DFT results

1. DyTaO4 (C2/c): r²SCAN shear modulus 79 GPa, Young's modulus 205 GPa; vs measured: DyTaO4 (phase not stated): Young's modulus 135.45 GPa
2. Ta3GeN (Cmcm): r²SCAN shear modulus 105 GPa, Young's modulus 276 GPa
3. Mg$_4$GeN$_4$ (P$\bar{1}$, No. 2): r²SCAN shear modulus 90 GPa, Young's modulus 222 GPa
4. Hg$_2$SnSe$_4$ (I$\bar{4}$, No. 82): r²SCAN+rVV10 shear modulus 16 GPa, Young's modulus 41 GPa
5. Na$_2$Co(CO$_3$)$_2$ (R$\bar{3}$, No. 148): r²SCAN+rVV10 shear modulus 39 GPa, Young's modulus 102 GPa
6. Mo2O3 (R-3c): r²SCAN+U+rVV10 shear modulus 57 GPa, Young's modulus 155 GPa
7. LiAg$_7$Cd$_4$Si$_4$Te$_8$Se$_8$ (P1, No. 1): r²SCAN+rVV10 shear modulus 14 GPa, Young's modulus 38 GPa
8. InV$_2$O$_5$ (Cmcm, No. 63): r²SCAN+U shear modulus 65 GPa, Young's modulus 174 GPa
9. Dy4SnTe3 (I4/mmm): r²SCAN shear modulus 37 GPa, Young's modulus 93 GPa
10. melilite-type Sr$_2$MnSi$_2$O$_7$: r²SCAN+U+rVV10 shear modulus 39 GPa, Young's modulus 103 GPa
11. La$_{16}$TiCu$_{15}$Sb$_{32}$ (I$\bar{4}$2m, No. 121): r²SCAN+rVV10 shear modulus 36 GPa, Young's modulus 92 GPa
12. Ca$_7$Sb$_3$O$_2$ (I4/mmm, No. 139): r²SCAN+rVV10 shear modulus 34 GPa, Young's modulus 84 GPa
13. Na$_3$Sr$_3$GaAs$_4$ (P6$_3$mc, No. 186): r²SCAN shear modulus 23 GPa, Young's modulus 58 GPa
14. Zr$_4$BN (Imma, No. 74): PBEsol shear modulus 66 GPa, Young's modulus 169 GPa
15. GdMoO$_5$ (P2$_1$/c, No. 14): r²SCAN shear modulus 29 GPa, Young's modulus 77 GPa
16. Rb2AgAu3I8 (C2/c): r²SCAN+rVV10 shear modulus 7 GPa, Young's modulus 19 GPa
17. CuGa$_2$(SeO$_3$)$_4$ (P2$_1$/c, No. 14): r²SCAN+U+rVV10 shear modulus 20 GPa, Young's modulus 49 GPa
18. dicesium manganese tetrachloride (Cs$_2$MnCl$_4$) (I4/mmm, No. 139): r²SCAN+U+rVV10 shear modulus 8 GPa, Young's modulus 22 GPa
19. Ba$_2$Zr$_5$O$_9$ (P4/mmm, No. 123): r²SCAN shear modulus 79 GPa, Young's modulus 204 GPa
20. CeMoN$_2$ (Pnma, No. 62): r²SCAN shear modulus 129 GPa, Young's modulus 327 GPa
21. Sc$_{11}$Cu$_4$Al$_9$ (Cmmm, No. 65): r²SCAN shear modulus 52 GPa, Young's modulus 131 GPa
22. In31MoTe16Se32 (Cm): r²SCAN+rVV10 shear modulus 11 GPa, Young's modulus 28 GPa
23. NaBaSn (Imm2, No. 44): r²SCAN shear modulus 14 GPa, Young's modulus 36 GPa
24. Nb3Se2 (I4/mmm): r²SCAN+rVV10 shear modulus 46 GPa, Young's modulus 116 GPa
25. Hf$_3$AlN (Cmcm, No. 63): r²SCAN shear modulus 107 GPa, Young's modulus 264 GPa; vs measured: Hf3AlN (phase not stated): shear modulus 100 GPa (ceramic), Young's modulus 246 GPa (ceramic)
26. PrCu3Ga2 (Cmmm): r²SCAN shear modulus 54 GPa, Young's modulus 138 GPa
27. Ti$_3$SnN$_2$ (P6$_3$/mmc, No. 194): PBEsol shear modulus 100 GPa, Young's modulus 255 GPa
28. BaCaGdBiO6 (P-1): r²SCAN shear modulus 55 GPa, Young's modulus 145 GPa
29. TiMn$_2$Al$_5$ (I4/mmm, No. 139): r²SCAN shear modulus 95 GPa, Young's modulus 222 GPa
30. Sr$_7$CuRu$_8$F$_{48}$ (P1, No. 1): r²SCAN shear modulus 18 GPa, Young's modulus 47 GPa
31. ZrTa$_3$N$_6$ (Pmc2$_1$, No. 26): r²SCAN shear modulus 174 GPa, Young's modulus 445 GPa
32. NaMnCrF$_6$ (P321, No. 150): r²SCAN+U shear modulus 22 GPa, Young's modulus 59 GPa